Calculated properties

bare TiN(100) + 16.8 Cl/nm², recoil ejection of TiCl3 from the surface, kick along the outward normal to the group TiCl3 as a whole, which has 3 Ti-Cl bonds to the surface and whose Ti lies 1.69 Å below the highest atom, 0.71 nm² cell at 0 K, one trajectory after a recoil of 2.662 eV by r2SCAN molecular dynamics (remark: may be off, as the trajectory didn't conserve energy well) => maximum attractive force on the departing TiCl$_{3}$ 2.11 eV/Å, height gain of the TiCl$_{3}$ at peak restoring force 0.610 Å, off-normal angle of the TiCl$_{3}$ trajectory as it gets clear of the surface 30 deg, in-plane centre-of-mass kinetic energy of the TiCl$_{3}$ group as it comes free 0.07 eV, ro-vibrational KE of TiCl$_{3}$ upon detachment from the surface 0.20 eV, slab kinetic energy at the moment of TiCl$_{3}$ escape 0.35 eV